freestanding (-111)-oriented monoclinic ZrO2 (P21/c) thin film with a thickness of 6 cation layers, bare, doped with 1 Ge for Zr per 44 Å² cell, dopants in the second cation layer / one-shot HSE06 on r²SCAN+rVV10 orbitals and geometries (remark: not checked against measurements; the k-mesh can miss a band edge) / ionization energy (IE) on the side nearer the dopant atoms 7.52 eV / far-side ionization potential (IP) 7.60 eV / electron affinity (EA) at the face closest to the dopants 2.48 eV / E_vac − E_CBM at the far surface 2.55 eV / theoretical Eg (counting any surface states) 5.0 eV
one He atom on free-standing graphene with a divacancy whose 4 rim atoms are replaced by O / transition-state theory on RPBE-D3(0) on r²SCAN+rVV10 geometries (remark: not checked against measurements; rough, by a factor of ten or more; no tunnelling) / log₁₀ of the per-pore translocation rate in s⁻¹ from gas at 25 °C and 1 bar -20.2 / log₁₀ of the per-pore translocation rate in s⁻¹ from gas at 400 °C and 1 bar -5.3
Si–O bond rupture in the Si(NH2)3-OSiH3 cluster model of silicon oxynitride on reaction with H2O in aqueous medium, associative mechanism, in pure water, 3 extra water molecules treated explicitly / r²SCAN-D4/SMD//B3LYP-D4 (remark: this method missed its lab check; probably overstates the barrier, as another protonated group would leave first) / activation free energy at 25 °C (largest rise from the reactants or any earlier minimum, on or off the pathway) 73.3 kJ mol⁻¹ / log10 of the Eyring rate constant per bond (s⁻¹) in pure water at 25 °C -0.1
gaseous (CF3)2C=CH2, name: hexafluoroisobutene / CCSD(T)//ωB97X-D3(BJ) (remark: not checked against measurements) / vertical detachment energy of the anion 0.78 eV
vacuum-separated HfO2 (110) slab containing 2 cation planes and constructed from the tetragonal structure (space group P42/nmc), 2 O removed from each face of the 26 Å² slab cell with 2 F added for each one, indexed using cell edges of 3.6, 3.6 and 5.2 Å / one-shot HSE06 on r²SCAN+rVV10 orbitals and geometries (remark: not checked against measurements; the film left that phase as it relaxed, and what it became depends on the search; the k-mesh can miss a band edge) / average ionization potential of the two surfaces 8.52 eV / electron affinity averaged over both surfaces 2.05 eV / theoretical Eg (counting any surface states) 6.5 eV
F at the Σ5 (210)[001] symmetric tilt grain boundary in fcc Cu, substituting for Cu, 1.17 solute atoms per nm² / r²SCAN / smallest distance between an fluorine atom and any copper atom 1.98 Å / Bader partial charge on the F solute -0.77 e / GB expansion along the plane normal, referenced to the clean GB -0.02 Å
C54 TiSi2 in Fddd, top-surface normal (101), J in the surface plane, J ⊥ [10-1], single crystal, p = 0, cell setting a < b < c / r²SCAN + a Boltzmann size-effect model (remark: not checked against measurements; its bulk resistivity comes from a calculation that missed its lab check) / ρ_film (5 nm, 295 K) 22.5 uOhm cm / ρ_film (10 nm, 295 K) 16.8 uOhm cm / ρ_film (20 nm, 295 K) 13.8 uOhm cm
clean (0001) surface of ruthenium, reaction AlMe2(OiPr) → AlMe(OiPr)* + Me* (AlMe2(OiPr) = isopropoxodimethylaluminium) at a full inhibitor layer of (dimethylamino)trimethylsilane (bound by SiMe3(NMe2) → SiC5H14N* + ½ H2; 1.9 per nm²), 1.57 nm² periodic slab model / r²SCAN+rVV10 (remark: not checked against measurements; the inhibitors move aside, over an unknown barrier) / ΔE, separated reactants → adsorbed products -1.47 eV
reaction Mo(N(CH3)2)(NH)* → Mo(HN(CH3)2)N* on Mo/N-terminated β-Mo2N(001) / RPBE//rev-vdW-DF2 (remark: this method puts whole depositions too far uphill; the program warned about an electronic state) / reaction energy with each species adsorbed separately 0.40 eV
interstitial C at the coincidence interface of RuAl(110) with Si-terminated 3C-SiC(111), ground-state solute site, one solute per 1.64 nm² of interface, lattice-matched at 13:20 surface cells with a 16.1° twist, SiC strained by 0.8% and -1.3% / r²SCAN (remark: an idealized interface, with no sites tried inside the SiC; the host has moments that may be an artifact) / d_min(C-Si) at the C solute 1.92 Å / d_min(C-Al) at the C solute 1.94 Å / d_min(C-Ru) at the C solute 2.04 Å / net atomic charge of the C solute (Bader) -2.16 e / Voronoi volume VV of solute C 9.2 Å³
gaseous SiF2BrI, name: bromodifluoroiodosilane / ωB97M-V without VV10//ωB97X-D3(BJ) (remark: not checked against measurements) / isotropic static electronic polarizability 11.5 Å³
perovskite SrTiO3 with 1 Ti replaced by Ce in a supercell of 8 formula units, stress-free, space group R3 / r²SCAN+rVV10 (remark: not checked against measurements) / Ti effective coordination number 5.3 / maximum atomic displacement of Ti relative to its ideal position 0.19 Å / average Ce bond length 2.178 Å / shortest nearest-neighbour bond length at Ce sites 2.164 Å / Ce effective coordination number 6 / maximum atomic displacement of Ce relative to its ideal position 0.05 Å
a-InGaZnO4 obtained at a quenching rate of 3 K ps⁻¹, O atom (bonded to 2 In and 1 Zn; 2.70 Å from the defect) at an O vacancy holding one H (charge +1; as H on metal; the missing O was bonded to 1 In, 1 Ga and 2 Zn; nearest metals Zn at 1.8 Å, In at 2.2 Å, Zn at 2.3 Å, Zn at 3.0 Å and Ga at 3.1 Å) / r²SCAN (remark: not checked against measurements; a learned potential made the glass; without the cell's charged background, about 0.2 eV higher per unit of positive charge; with the core hole its sign may differ) / initial-state O 1s core-level binding energy shift relative to the O average in the defect-free film -0.21 eV / initial-state chemical shift of the O 1s XPS binding energy from the same atom's defect-free value 0.26 eV
clean (100) surface of TiN, reaction Mo(NtBu)2(NMe2)2 → Mo(NtBu)2(NMe2)* + NMe2* (Mo(NtBu)2(NMe2)2 = bis(tert-butylimido)bis(dimethylamido)molybdenum) at a full inhibitor layer of pyridine (bound by pyridine → C5H4N* + ½ H2; 4.5 per nm²), 1.78 nm² periodic slab model / rev-vdW-DF2//r²SCAN+rVV10 (remark: not checked against measurements; a structure isn't fully relaxed; from a constrained structure, not a true saddle) / transition-state energy relative to the separated reactants 3.64 eV / activation barrier relative to the adsorbed state 4.25 eV / transition-state energy difference between the inhibited and uninhibited surfaces (inhibited − uninhibited, each at its best site) 5.82 eV
gas-phase dissociation SeH(OiPr) → Se(OiPr) + H / PBE0-D3(BJ)//ωB97X-D3(BJ) (remark: not checked against measurements) / BDE at 0 K 2.84 eV
gas-phase dissociative electron attachment e⁻ + SiMeCl → SiMe⁻ + Cl / PBE0-D3(BJ)//ωB97X-D3(BJ) (remark: not checked against measurements) / thermochemical onset at 0 K 3.59 eV